La₃Y (Pm3̄m) | PET-OMAD-S (machine-learned potential) | bulk modulus K: 28 GPa
Cd₃BeS₂Te₂ (R3m) | DFT-PBEsol | bulk modulus K: 53 GPa